- monoclinic Bi14Cd8Ba11 (C2/m, no. 12), (100) surface plane: DFT-PBEsol (remark: perhaps lowered by a distortion) surface energy 0.4 J/m2
- orthorhombic In3MgSc4 (Pmma, no. 51), (201) surface plane: DFT (r2SCAN) surface energy 1.4 J/m2
- hexagonal PdMgY (P-62m, no. 189), (0001) surface plane: DFT (r2SCAN) surface energy 1.1 J/m2
- Ga8SbAs7 (F-43m), (331) surface: DFT (r2SCAN) (remark: may be polar) surface energy 0.9 J/m2
- Sc2BiSe (P-6m2), (10-10) surface: r2SCAN+rVV10 surface energy 0.9 J/m2
- triclinic PZT 75/25 (P1, no. 1), (110) surface plane: DFT (r2SCAN) (remark: perhaps lowered by a distortion) surface energy 1.0 J/m2
- tetragonal lanthanum copper oxysulfide (P4/nmm, no. 129), (103) surface plane: r2SCAN+rVV10 surface energy 1.0 J/m2
- tetragonal ZrSiPo (P4/nmm, no. 129), (001) surface plane: DFT (r2SCAN) surface energy 0.1 J/m2
- tetragonal SnGa3Cu3Se8 (P-4, no. 81), (110) surface plane: DFT (r2SCAN) surface energy 0.5 J/m2
- tetragonal Ni3Fe7 (P4/mmm, no. 123), (100) surface plane: DFT (r2SCAN) surface energy 2.5 J/m2
- Cu2Ga2Te3S (C2), (210) surface: r2SCAN+rVV10 surface energy 0.6 J/m2
- rhombohedral ordered Sn0.125Ge0.875Te (R3m, no. 160), (11-20) surface plane: r2SCAN+rVV10 surface energy 0.5 J/m2